According to RPBE on r2SCAN+rVV10 geometries, the Al(111)/w-Al0.67Sc0.33N(0001)/Al(111) capacitor in short circuit (8 cation planes thick, ordered alloy with zigzag chains of the rarer cation, fcc Al strained to fit the film, abrupt single-domain model, polarized from bottom to top, with one N vacancy in the layer of cation plane 7 from the bottom, one per 55 Å², neutral cell) (remark: not checked against measurements; an electrode reconstructed) has a vacancy formation energy (relative to N2 at 0 K, uncorrected) of 3.67 eV.
At the LDA on r2SCAN+rVV10 geometries level, a shorted capacitor of polar (Pca21) Hf0.5Zr0.5O2 (111) between Ir(111) electrodes (6 cation planes thick, ordered alloy, fcc Ir strained to fit the film, abrupt single-domain model, polarization counted from cubic fluorite, polarized from bottom to top, with one O vacancy just under cation plane 6 from the bottom (by its place in the cubic fluorite), on a site that is threefold in the bulk, one per 45 Å², neutral cell) (remark: not checked against measurements; the vacancy moved to another sort of site, and these values are for that one) shows a vacancy formation energy (relative to O2 at 0 K, uncorrected) of 3.56 eV.
According to r2SCAN+rVV10, a shorted capacitor of polar (Pca21) Hf0.5Zr0.5O2 (111) between Pt(111) electrodes (6 cation planes thick, ordered alloy, fcc Pt strained to fit the film, abrupt single-domain model, polarization counted from cubic fluorite, polarized from bottom to top, with one O vacancy just above cation plane 1 from the bottom (by its place in the cubic fluorite), on a site that is threefold in the bulk, one per 45 Å², neutral cell) (remark: not checked against measurements; an electrode reconstructed; the vacancy moved to another sort of site, and these values are for that one; includes a slide or shear of the stack) has a vacancy formation energy (relative to O2 at 0 K, uncorrected) of 2.53 eV.
According to PBEsol with a finer k-mesh on r2SCAN+rVV10 geometries, a short-circuited Ru(0001)/ZrO2(111)/Ru(0001) capacitor with a polar Pca2_1 film (6 cation planes thick, hcp Ru strained to fit the film, abrupt single-domain model, polarization counted from cubic fluorite, polarized from bottom to top, with one O vacancy just under cation plane 6 from the bottom (by its place in the cubic fluorite), on a site that is threefold in the bulk, one per 46 Å², neutral cell) (remark: not checked against measurements) has a vacancy formation energy (relative to O2 at 0 K, uncorrected) of 4.49 eV.
At the r2SCAN+rVV10 level, a short-circuited Ru(0001)/Hf0.5Zr0.5O2(001)/Ru(0001) capacitor with a polar Pca2_1 film (8 cation planes thick, ordered alloy, hcp Ru strained to fit the film, abrupt single-domain model, polarization counted from cubic fluorite, polarized from bottom to top, with one O vacancy in the outermost layer at the top interface, one per 79 Å², neutral cell) (remark: not checked against measurements; the electrode is strained by up to 5.9%) shows a vacancy formation energy (relative to O2 at 0 K, uncorrected) of 4.18 eV, a number of electrons that the defect gives the bottom electrode's own atoms (Bader) of 0.03 and a number of electrons that the defect gives the top electrode's own atoms (Bader) of 0.79.